{"formula": "AuAg3", "sg": "P63/mmc", "case": "(0001) facet, 7.1 Å film", "xc": "revPBE", "remark": "doubtful: it includes the strain energy of another functional's geometry", "surface energy per unit area [J m⁻²]": 0.55}
{"formula": "Al2In2BP5", "sg": "Cm", "case": "(010) facet, 5.8 Å film", "xc": "DFT (PBE)", "surface energy per unit area [J m⁻²]": 0.70}
{"formula": "MoP4", "sg": "C2/c", "case": "(001) facet, 10.8 Å film", "xc": "DFT (PBE)", "remark": "doubtful: it includes the strain energy of another functional's geometry", "surface energy per unit area [J m⁻²]": 0.95}
{"formula": "MgAl2", "sg": "Cmcm", "case": "(100) facet, 4.2 Å film", "xc": "DFT (LDA)", "remark": "doubtful: it includes the strain energy of another functional's geometry", "surface energy per unit area [J m⁻²]": 1.05}
{"formula": "K2PtF6", "sg": "P-3m1", "case": "(10-10) facet, 5.1 Å film", "xc": "DFT (PBE)", "surface energy per unit area [J m⁻²]": 0.19}
{"formula": "ZrPtSi2", "sg": "Pmn21", "case": "(100) surface, 8.1 Å film", "xc": "PET-MAD-S 1.6 (machine-learned potential)", "surface energy per unit area [J m⁻²]": 1.47}
{"formula": "cooperite (PtS)", "case": "(101) facet, 9.0 Å film", "xc": "DFT (r2SCAN)", "surface energy per unit area [J m⁻²]": 0.94}
{"formula": "NaYAgIn", "sg": "P4mm", "case": "(110) facet, 10.3 Å film", "xc": "DFT (LDA)", "remark": "doubtful: it includes the strain energy of another functional's geometry", "surface energy per unit area [J m⁻²]": 0.85}